Calculated properties

Crystal, Space group, Theory, V/N [Å³/atom]
NaInSeS, R3m, r2SCAN meta-GGA, 22.4
ReMo3AsTe7, No. 6, r2SCANh, 28.0
Hg6Ag11Ge6SbS24, No. 1, r2SCANh, 23.4
CdBe2S3, Cmc21, r2SCAN meta-GGA, 17.4
Ir3Os7La10Si10, No. 115, r2SCAN meta-GGA, 21.6
Ba3OSe2, No. 129, HSE06 hybrid DFT, 32.3
Ta7RhLaK7O24, No. 160, r2SCAN meta-GGA, 12.7
KSiON, No. 64, r2SCAN meta-GGA, 14.9